Computed values

V₅Pd₇ in C2/m, monoclinic by r²SCAN => calculated band gap 0.00 eV
CuHg₂AlSe₄ in I4̄, tetragonal by PBEsol => elastic constant C44 28.41 GPa, Poisson's ratio (Hill average) 0.351, longitudinal speed of sound in a polycrystal 3.607 km/s, transverse speed of sound in a polycrystal 1.728 km/s, elastic Debye temperature 198.5 K
BaAg2SnSe3Te in P1, Fe substituting for Sn, 1 in 4 by HISS (remark: doubtful: the run may have ended in a false, metastable or unconverged electronic or spin state) => calculated widest gap near the Fermi level 0.895 eV, net spin moment of the cell 4 μB, largest spin moment on one atom 3.525 μB
PtAg₃ in Pm3̄m, cubic, copper at the platinum position, 1 in 8 by MACE-MPA-0 (machine-learned potential) => substitution energy 0.28 eV
Hf₄NbS₁₀ in C2/m, monoclinic, phosphorus at the sulfur position (site 3 of 5), 1 in 30 by r2SCAN+D3(BJ)-ATM (remark: doubtful: the cells may differ in a second way, such as a distortion that only some of them made, so their differences needn't come from the stated change) => density of states within about 0.4 eV of the Fermi level 0.125 states/eV per atom
Rb₂NaMnF₆ in I4/mmm, tetragonal by r2SCAN+rVV10 => magnetic moment 0.40 μB per atom
RbNbCl₆ in R3̄m, rhombohedral, (112̄0) facet, 9.6 Å film by PBEsol => surface energy 0.02 J/m²
Ga2Se3S2 in Cm by HSE06 => calculated band gap 2.80 eV
SrRuPF in P4/nmm, (100) surface, 8.0 Å film by HSE06 => calculated band gap 0.00 eV
CsTe2O6 in Fd-3m by mBEEF => density of states within about 0.4 eV of the Fermi level 0.057 states/eV per atom
Sc₂InAl₃N₆ in Pmm2, orthorhombic by HSE06 => calculated widest gap near the Fermi level 2.477 eV, calculated gap between filled and empty levels 2.477 eV
TaNbMo₂C₂ in P3m1, trigonal by r²SCAN => density of states within about 0.4 eV of the Fermi level 0.371 states/eV per atom
ZnIn2Se2S2 in Cmm2 by r²SCAN => volume 25.6 Å³ per atom
TaV₃O₁₀ in P4̄m2, tetragonal, nitrogen at the oxygen position (next to 1 V), 10% N by LDA+U => net spin moment of the cell 0.978 μB, largest spin moment on one atom 0.268 μB
Hf6NiTe2 in P31m, P substituting for Te, 1 in 6 by HSE06 => density of states within about 0.4 eV of the Fermi level 0.461 states/eV per atom
ZrCuAl in P6̄m2, hexagonal, (112̄0) facet, 8.4 Å film by r2SCAN+SOC => density of states within about 0.4 eV of the Fermi level 0.804 states/eV per atom
Ca₄PdAg in P4/mcc, tetragonal, (101) facet, 9.5 Å film by r²SCAN => surface energy 0.58 J/m²
GaAlBP₃ in P3m1, trigonal, neutral aluminum on the boron site, 54-atom cell, from the pure elements by LDA => formation energy -1.84 eV
Zr6PdSe2, (10-10) film, about 13 Å thick (on the ordered crystal's own axes), with Ti for the outermost Zr by r²SCAN => density of states within about 0.2 eV of the Fermi level 0.648 states/eV per atom, spin polarisation near the Fermi level 11.48 %, largest spin moment on one atom 1.177 μB
CsCo₂P₂ in I4/mmm, tetragonal, (100) facet, 7.3 Å film by r²SCAN => surface energy 0.97 J/m²
CuAgCdI₄ in C2, monoclinic by r²SCAN => volume 35.7 Å³ per atom
NpOSe in P4/nmm, tetragonal, neutral missing neptunium atom, 24-atom cell by PBEsol+U+D3(BJ) (remark: doubtful) => density of states within about 0.4 eV of the Fermi level 0.548 states/eV per atom, spin polarisation near the Fermi level 11.25 %
Sn3Ge3Si2 in Pmm2, Mn substituting for Si (next to 2 Ge and 2 Sn), 1 in 8 by PBEsol (remark: doubtful: the moment doesn't fit the electron count, so bands are partly filled on this k-mesh) => net spin moment of the cell 3.608 μB, largest spin moment on one atom 3.460 μB
Sr₂H₃B₅O₁₁ in C2, monoclinic, neutral missing oxygen atom (site 6 of 6), 42-atom cell, from the pure elements by HSE06 => formation energy 6.40 eV